DFT results

We ran HSE06 on tetragonal Zn2AsBr (I-42d) and found that its calculated band gap is 2.20 eV.

When Ba2RuC18H18Cl6 (P-3) is calculated with DD-r2SCANH with spin-orbit coupling, the calculated band gap is 4.72 eV.

We ran HSE06 on rhombohedral K8Pd6SiSe12F6 (R-3m) and found that its calculated band gap is 1.61 eV.

We ran HSE06 on Tl2O (P-3m1) and found that its calculated band gap is 1.01 eV.

When perovskite KCuF3 (I4/mcm) is calculated with r2SCAN, the calculated band gap is 1.26 eV.

When monoclinic Ag6PbSnGe6Si2P12 (Cm) is calculated with HSE06, the calculated band gap is 0.72 eV.

We ran HSE06 on Sr4Sb2Se (I-42d) and found that its calculated band gap is 1.75 eV.

We ran HSE06 on Cs2Zn3Sn2Bi6 (I-43m) and found that its calculated band gap is 0.59 eV.

When monoclinic CaGeTe2 (Pm) is calculated with r2SCAN+rVV10, the calculated band gap is 1.09 eV.

We ran r2SCAN+rVV10 on Cs2(NO3)(N3) (P21) and found that its calculated band gap is 2.74 eV.

When orthorhombic Hf4Be2GeSiTe2 (Imm2) is calculated with r2SCAN+rVV10, the calculated band gap is 0.00 eV.

We ran HSE06 on tetragonal PtS and found that its calculated band gap is 1.66 eV. Experimentally, it has a band gap of 0.64 eV (tetragonal, B17, polycrystal, thermal gap, p-type).